DFT results

Calculations on a Ni interstitial in cubic boron arsenide (F-43m) with DFT-HSE06 (remark: a lower state may be missing; less sure for a partly filled d or f shell; this method missed its lab check) yield a (+1/0) thermodynamic transition level above the valence band edge of 0.29 eV and a (+1/0) thermodynamic transition level below the conduction band edge of 1.54 eV. With r2SCAN+rVV10 + SOC, we obtain for substrate-free 1L-InSe with one adsorbed Hf atom (remark: such values missed their lab check) a (+2/+1) thermodynamic transition level above the valence band edge of 0.19 eV, a (+2/+1) thermodynamic transition level below the conduction band edge of 1.85 eV and an ε(+2/+1) vs. vacuum of -6.05 eV. With DD-RSH-CAM, we obtain for a substitutional Rh impurity at the Zr site in monoclinic zirconia (remark: less sure for a partly filled d or f shell) a (-2/-3) thermodynamic transition level above the valence band edge of 4.98 eV and a (-2/-3) thermodynamic transition level below the conduction band edge of 1.31 eV. With r2SCAN+rVV10, we obtain for a freestanding single layer of puckered SnS missing two neighboring sulfur atoms from one plane (remark: one charge is never the lowest in HSE06 (negative U); an unsure charge correction; such values missed their lab check) a (+2/+1) thermodynamic transition level above the valence band edge of 0.54 eV, a (+2/+1) thermodynamic transition level below the conduction band edge of 1.33 eV and an ε(+2/+1) vs. vacuum of -4.42 eV.